Calculated properties

We ran DFT-PBE on tantalum vanadium sulfide (TaVS₈) (space group P422) (on the lattice of TaNbS8) and found that its calculated band gap is 0.0 eV. When tetragonal Mn2Sb (space group P4/nmm) is calculated with DFT-PBEsol, the density of states within about 0.4 eV of the Fermi level is 0.901 states/eV per atom and the largest spin moment on one atom is 3.240 μB. In experiments on Mn2Sb (P4/nmm), the ordered moment is 3.9 μB (Cu2Sb type, for Mn, Mn2 site, antiparallel to Mn1). When platinum nickel silicide (PtNiSi) (space group F4̄3m) (at 5 GPa) is calculated with DFT (LDA), the density of states within about 0.2 eV of the Fermi level is 0.559 states/eV per atom and the mean Fermi velocity is 7.093 10⁵ m/s. We ran PW91 on TaNbC2 (space group P4/mmm) and found that its formation energy is -0.7 eV per atom.